Q: What does rev-vdW-DF2 give for TiV2S6 (P-31m)?
A: The formation energy from the elements is -1.16 eV per atom.